(11-21)-oriented Rh3AlBi2 surface in No. 193 by r²SCAN → workfunction 4.15 eV
(0001)-oriented Mg2Hf3N4 surface in No. 166 by r²SCAN → workfunction 4.37 eV
Ba5Sn3 in I4/mcm, (001) surface by r²SCAN → workfunction 3.16 eV
BiNb3SbTe5 in Fmm2, (110) surface by r²SCAN+rVV10 → workfunction 4.72 eV
(10-13)-oriented LiZrSe2 surface in No. 164 by r²SCAN → workfunction 3.35 eV
Sc2SeS in P63/mmc, (10-10) surface by r²SCAN → workfunction 3.17 eV
(001)-oriented AgPb3 surface in No. 123 by r²SCAN+rVV10 → workfunction 3.85 eV
(001)-oriented SrPd2Al2 surface in No. 139 by r²SCAN → workfunction 2.27 eV